Calculations on Rh2As (space group Fm-3m) with DFT-r2SCAN yield a small-sphere absorption in water over the 400–700 nm range of 18 μm²/μm³ and a small-sphere absorption in water over the 700–1350 nm range of 7.9 μm²/μm³.